Computed values

According to HSE06 on r2SCAN geometries, an O atom (bonded to 3 Ga; 2.50 Å from the defect) at an O vacancy holding two H (charge 0; as two H on metals; the missing O was bonded to 1 In and 2 Ga; nearest metals Ga at 1.8 Å, In at 2.1 Å, Ga at 2.9 Å, Ga at 3.0 Å and Ga at 3.3 Å) in amorphous oxide of In and Ga in the atomic ratio 1:1 (remark: such values missed their lab check; a learned potential made the glass; includes a lasting rearrangement of the glass) has a ¹⁷O quadrupole coupling C_Q (eQV_zz/h) of 4.84 MHz.

According to r2SCAN, an O atom (bonded to 3 In; 3.75 Å from the defect) at interstitial H (charge -1; as H on metal; nearest metals In at 1.8 Å, In at 2.3 Å, In at 2.5 Å, In at 2.5 Å and In at 3.2 Å) in amorphous In2O3 (remark: such values missed their lab check; a learned potential made the glass; usually not the lowest form at this charge) has a ¹⁷O quadrupole coupling C_Q (eQV_zz/h) of 4.31 MHz and an asymmetry parameter η of the electric field gradient tensor of 0.44.

At the LAK on r2SCAN geometries level, an O atom (bonded to 3 Ga; 2.99 Å from the defect) at an O vacancy holding one H (charge -1; as H on metal; the missing O was bonded to 1 In and 2 Ga; nearest metals Ga at 1.9 Å, In at 2.0 Å, Ga at 2.4 Å, Ga at 3.4 Å and Ga at 3.6 Å) in amorphous oxide of In and Ga in the atomic ratio 1:5 (remark: such values missed their lab check; a learned potential made the glass; metals trap two of the electrons, and in HSE06 such forms are almost never as stable as charge +1) shows a ¹⁷O quadrupole coupling C_Q (eQV_zz/h) of 4.54 MHz.

According to r2SCAN, an O atom (bonded to 1 In and 2 Ga; 3.86 Å from the defect) at an O vacancy (charge +2; the missing O was bonded to 2 In and 1 Zn; nearest metals Zn at 2.1 Å, In at 2.2 Å, In at 2.4 Å, Ga at 3.1 Å and Ga at 3.4 Å) in glassy InGaZnO4 (remark: such values missed their lab check; a learned potential made the glass) has a ¹⁷O quadrupole coupling C_Q (eQV_zz/h) of 5.41 MHz and an asymmetry parameter η of the electric field gradient tensor of 0.57.